Simulation summary

When an isolated Mo adatom on clean Ta-terminated θ-TaN(0001) is calculated with rev-vdW-DF2 (remark: the same calculation in r2SCAN+rVV10 missed its lab check on metal adatoms), the adatom adsorption energy E_ads (gas-phase atom as zero, negative if bound) is -5.676 eV.
We ran a collision-limit estimate on ωB97M(2)//PBE0-D3(BJ) on the gas-phase reaction AuCl(PF3) → AuCl + PF3 (remark: not checked against measurements) and found that its upper bound on log10(k∞/s⁻¹) at 200 °C is -6.7, its upper bound on log10(k∞/s⁻¹) at 300 °C is -2.3 and its upper bound on log10(k∞/s⁻¹) at 400 °C is 0.7.
When the reaction CH3* → CH2* + H* on Mo(110) precovered with 7.1 CH3 per nm² (1.12 nm² cell) is calculated with r²SCAN+rVV10//rev-vdW-DF2 (remark: the same calculation in rev-vdW-DF2 missed its lab check on clean surfaces' barriers; the layer rearranges into a higher form than its reference, and a lower one may exist), the activation energy of the reverse reaction from the separately adsorbed products is 1.09 eV.
When the reaction C2H6* → 2 CH3* on Si-terminated C49-TiSi2(021) (axes a < c < b) is calculated with harmonic transition-state theory on RPBE//rev-vdW-DF2, the log10(kf/s⁻¹) at 200 °C is -13.2, the log10(kf/s⁻¹) at 300 °C is -8.8, the log10(kf/s⁻¹) at 400 °C is -5.7, the base-10 logarithm of the per-site reverse rate constant in s⁻¹ at 300 °C and unit coverages is -11.6 and the log10 of the reactive sticking probability at 300 °C is -23.5.
We ran a collision-limit estimate on PBE0-D3(BJ) on the gas-phase reaction GaMe2(dmp) → GaMe2 + dmp (dmp: 3-dimethylaminopropyl) (remark: not checked against measurements) and found that its upper bound on log10(k∞/s⁻¹) at 200 °C is -18.4, its upper bound on log10(k∞/s⁻¹) at 300 °C is -11.5 and its upper bound on log10(k∞/s⁻¹) at 400 °C is -6.7.
We ran PBEsol on HSE06 geometries on the Vac(O)-Vac(Ti) complex in rutile TiO2 (charge -1, spin 1/2, about C1 symmetry, nucleus: O with 3 Ti at 1.93 to 2.00 Å, 2.65 Å from the atom with the most spin) (remark: this charge is never the stable one) and found that its Fermi contact hyperfine coupling a_iso of ¹⁷O is -4.13 MHz, its anisotropic part b of the ¹⁷O hyperfine interaction (A∥ = a_iso + 2b) is -5.76 MHz, its nuclear quadrupole coupling constant of ¹⁷O is 1.24 MHz and its atomic spin population (Voronoi partitioning) is 0.035 electrons.
We ran ωB97M-V without VV10//ωB97X-D3(BJ) on gaseous IrCp(CO)(NMe3) (name: carbonyl(cyclopentadienyl)(trimethylamine)iridium) and found that its μ is 4.51 D.
We ran a collision-limit estimate on r²SCAN-D4//PBE0-D3(BJ) on the gas-phase reaction SnMe3(OCH2CF3) → SnMe3 + OCH2CF3 (remark: not checked against measurements) and found that its upper bound on log10(k∞/s⁻¹) at 200 °C is -18.2, its upper bound on log10(k∞/s⁻¹) at 300 °C is -11.6 and its upper bound on log10(k∞/s⁻¹) at 400 °C is -6.9.
We ran ωB97M-V//ωB97X-D3(BJ) on the gas-phase dissociative ionization e⁻ + TeO(OH)2 → Te(OH)2 + O⁺ + 2 e⁻ (remark: not checked against measurements) and found that its thermodynamic threshold energy at 0 K is 17.82 eV.
We ran r²SCAN+rVV10 on the reaction O-H* + MoO2Br2 → O-MoO2Br* + HBr on non-crystalline SiO2 with 4.1 surface OH groups per square nanometer (1.45 nm² periodic slab model) (remark: one patch of a glass that a learned potential made; the slab has a lower form) and found that its Mo–O bond length of the newly formed bond in the product is 1.90 Å.
We ran ωB97M-V//ωB97X-D3(BJ) on gaseous Nb(NMe2)4⁻ (anion of: tetrakis(dimethylamido)niobium) (remark: a ground state's spin is unsure; the ion is at best metastable) and found that its 2S+1 (ground state) is 1.
We ran HSE06 on r²SCAN geometries on an O atom (bonded to 2 In and 1 Ga at 1.86 to 2.08 Å) in amorphous In-Ga-Zn oxide (In:Ga:Zn = 2:1:2) (defect-free, quenched sample 2) (remark: such values missed their lab check; a learned potential made the glass) and found that its ¹⁷O C_Q is 6.26 MHz.
We ran optB88-vdW//r²SCAN+rVV10 on an inhibitor layer of (dimethylamino)trimethylsilane (bound by SiMe3(NMe2) → SiC5H14N* + ½ H2) on clean Cu(111) (1.48 nm² periodic slab model) (remark: r2SCAN+rVV10 missed its lab check on layers' densities and losses; the full layer is unfavourable at 200 °C and 100 Pa; the full layer's count is a toss-up; this layer may not form) and found that its saturated surface coverage, with filling stopped when sites run out or the energy gain per further molecule is more than 0.5 eV below that of the first is 2.7 molecules per nm².
We ran LDA on charge-compensated Al/Ga co-doped polar orthorhombic Hf0.5Zr0.5O2 (Pca2_1) with Al on 3.12% and Ga on 3.12% of cation sites and vacancies on 1.56% of O sites (σ = 0, Hf15Zr15AlGaO63 SQS (one configuration), monodomain, direction 1 = longest axis, direction 3 = +P defined from the fluorite structure) (remark: not checked against measurements) and found that its stiffness matrix element C44 is 66 GPa, its stiffness matrix element C55 is 66 GPa and its stiffness matrix element C66 is 107 GPa.
When an isolated pair of neutral Xe and Bi atoms (lowest electronic state found, relative to the separate atoms) is calculated with scalar-relativistic PBE0 (remark: not checked against measurements), the E_int at R = 0.9 Å is 627.5 eV, the E_int at R = 1 Å is 403.4 eV and the E_int at R = 1.1 Å is 264.5 eV.
When the first intermediate in the aqueous cleavage of the Si-O bond of Si(OH)3-OSi(OH)F2 (a cluster model of SiO2) by water (helped by H3PO4) (3 further explicit waters, etchant at 1 mol/L, associative path; at this point: adduct) is calculated with ωB97M-V/SMD//B3LYP-D4, the WBI of the Si–O bond to the leaving group is 0.58, the central Si atomic charge (IAO) is 1.90 e and the IAO charge on the leaving O is -1.03 e.